r²SCAN+U+rVV10 run on Co2KSbCl8 (R-3) finished: mean K Bader volume = 24.2 Å³, mean Co Bader volume = 12.9 Å³, mean Sb Bader volume = 18.5 Å³, mean Cl Bader volume = 30.4 Å³
r2SCAN meta-GGA run on Zn4Pb2Ba4B14O31 (P1) finished: mean Ba Bader volume = 24.6 Å³, mean Pb Bader volume = 24.7 Å³, mean Zn Bader volume = 10.9 Å³, mean B Bader volume = 1.5 Å³, mean O Bader volume = 15.1 Å³
r²SCAN+rVV10 run on ordered WTe0.5Se1.5 (P-6m2) finished: mean W Bader volume = 14.9 Å³, mean Te Bader volume = 27.7 Å³, mean Se Bader volume = 24.5 Å³
r2SCAN meta-GGA run on Ni8IrPt2 (P-1) finished: mean Ni Bader volume = 10.3 Å³, mean Ir Bader volume = 15.9 Å³, mean Pt Bader volume = 16.4 Å³
r2SCAN meta-GGA run on Ba2LaAg6 (P6/mmm) finished: mean Ba Bader volume = 27.5 Å³, mean La Bader volume = 25.9 Å³, mean Ag Bader volume = 28.2 Å³
r²SCAN+rVV10 run on SrLa3Bi4 (P2/c) finished: mean Sr Bader volume = 21.2 Å³, mean La Bader volume = 25.4 Å³, mean Bi Bader volume = 49.6 Å³
r2SCAN meta-GGA run on CrBaS3 (Pnma) finished: mean Ba Bader volume = 25.7 Å³, mean Cr Bader volume = 9.1 Å³, mean S Bader volume = 25.3 Å³
r²SCAN+rVV10 run on ZrF4·3H2O (P2_1/c) finished: mean Zr Bader volume = 9.3 Å³, mean O Bader volume = 17.1 Å³, mean H Bader volume = 1.7 Å³, mean F Bader volume = 14.2 Å³
r2SCAN meta-GGA run on PuPtMgO6 (P-31c) finished: mean Mg Bader volume = 4.9 Å³, mean Pt Bader volume = 12.2 Å³, mean Pu Bader volume = 13.8 Å³, mean O Bader volume = 12.7 Å³
r2SCAN meta-GGA run on MnCu2Ge (P4/mmm) finished: mean Cu Bader volume = 12.4 Å³, mean Mn Bader volume = 11.1 Å³, mean Ge Bader volume = 16.1 Å³
r²SCAN+rVV10 run on (HBr)2(HI) (Cmc21) finished: mean H Bader volume = 6.1 Å³, mean I Bader volume = 46.0 Å³, mean Br Bader volume = 39.5 Å³
r²SCAN+U+rVV10 run on vivianite-type Ni3(PO4)2·8H2O finished: mean Ni Bader volume = 8.8 Å³, mean H Bader volume = 1.6 Å³, mean P Bader volume = 2.8 Å³, mean O Bader volume = 14.1 Å³
r2SCAN meta-GGA run on Tl2Sc2Gd2O (I4/mmm) finished: mean Gd Bader volume = 20.5 Å³, mean Sc Bader volume = 11.8 Å³, mean Tl Bader volume = 40.5 Å³, mean O Bader volume = 13.2 Å³
r²SCAN+U+rVV10 run on VF4 (I4/mmm) finished: mean V Bader volume = 6.6 Å³, mean F Bader volume = 13.0 Å³
r2SCAN meta-GGA run on Al4Pt3TiY2 (P-4m2) finished: mean Y Bader volume = 15.8 Å³, mean Ti Bader volume = 13.1 Å³, mean Pt Bader volume = 34.4 Å³, mean Al Bader volume = 9.7 Å³
r²SCAN+rVV10 run on C14H22Cd2N6O12 (P-1) finished: mean Cd Bader volume = 14.8 Å³, mean C Bader volume = 8.6 Å³, mean O Bader volume = 15.8 Å³, mean N Bader volume = 10.6 Å³, mean H Bader volume = 5.2 Å³